DFT results

a 4-atom W cluster on α-cristobalite SiO2(101) with 4.9 Si-CH3 per nm², lowest form found, unreacted with the surface by HSE06+D3(BJ)//r2SCAN+rVV10 (remark: the same calculation in r2SCAN+rVV10 missed its lab check; rests on an intact structure that is metastable against reacting with the surface) -> binding energy per atom against isolated adatoms (positive if bound) 3.02 eV
Si(110), with one H on each top Si atom, etch step H2O2(g) → H2O (near the surface, with no covalent bond to it) + O (on the site's own Si and its neighbour Si), with the surface's Si-Si parted (the first reaction of H2O2 near the Si-Si back bond of (*Si)(*SiH)2Si(OH)), 1.25 nm² cell by r2SCAN+rVV10 -> change in the cell's outward dipole (at the transition state, from the surface before the step) 0.00 e Å, Hirshfeld charge of the reacting Si atom (at the transition state) 0.18 e, change in the cell's outward dipole (with the products adsorbed, from the surface before the step) 0.12 e Å
wurtzite AlN, N-on-Al antisite defect (N_Al), charge -2, spin 1, about Cs symmetry, nucleus: N with 1 N at 1.33 Å, part of the defect and with the most spin by r2SCAN on HSE06 geometries (remark: in a test radical the isotropic part was over 25% off the all-electron value) -> isotropic ¹⁴N hyperfine coupling a 44.2 MHz, axial ¹⁴N hyperfine coupling b (A∥ = a + 2b) -19.3 MHz
amorphous InGaZnO4 (cooled at 270 K/ps), H atom (neighbours Ga at 1.70 Å (which has 3 O), Zn at 1.76 Å (3 O); nearest O at 2.59 and 2.73 Å) at an O vacancy holding one H (charge -1; as H on metal; the missing O was bonded to 1 In, 1 Ga and 2 Zn; nearest metals Ga at 1.9 Å, Zn at 2.1 Å, In at 2.3 Å, Ga at 2.4 Å and Zn at 2.5 Å) by HSE06 on r2SCAN geometries (remark: such values missed their lab check, which had only other elements; a learned potential made the glass; metals trap two of the electrons, and in HSE06 such forms are almost never as stable as charge +1) -> quadrupole coupling C_Q of ²H 0.070 MHz, field-gradient asymmetry η 0.17
W(110) with a terrace F density of 0.9 per nm², etch step *WF2 + *F → WF3(g) (the W is an adatom, and takes F from the terrace), 1.13 nm² cell by rev-vdW-DF2//r2SCAN+rVV10 (remark: not checked against measurements; a higher saddle may lie on the way) -> activation barrier 0.72 eV, reverse barrier (from the adsorbed products) 0.67 eV
Si–Br cleavage through HF-assisted water attack on SiH3-Br in aqueous solution, 3 further explicit waters, etchant at 1 mol/L, associative path by LC-ωPBE-D3(BJ)/SMD//B3LYP-D4 (remark: this method missed its lab check; no saddle was found, so a constrained structure stands in for it) -> Gibbs energy of the first transition state relative to the separated reactants (Si-O forms, 25 °C) 29.6 kJ/mol
gaseous hydrogen iodide (HI), I atom (bonded to H), isolated molecule by r2SCAN on r2SCAN+rVV10 geometries -> Bader charge of I (ground state) 0.04 e, Bader charge of I (with the core hole, counting its charge) 0.66 e
a-In–Ga–Zn–O with cation ratio In:Ga:Zn = 10:1:1, Zn atom (bonded to 5 O; 2.73 Å from the defect) at interstitial H (charge -1; as H on metal; nearest metals In at 1.9 Å, In at 1.9 Å, In at 2.4 Å, Zn at 2.7 Å and In at 3.0 Å) by r²SCAN (remark: such values missed their lab check; a learned potential made the glass; usually not the lowest form at this charge) -> quadrupole coupling C_Q of ⁶⁷Zn -16.7 MHz, field-gradient asymmetry η 0.43